First-principles data

Q: What does r2SCAN give for diffusion of the pair of substitutional W and a vacancy on Ti sites along the (011) twin boundary in C54 TiSi2 (a < b < c) (remark: not checked against measurements)?
A: The defect segregation energy, E$_{seg}$, from the TiSi$_2$ bulk to the boundary (negative for attraction) is -0.39 eV.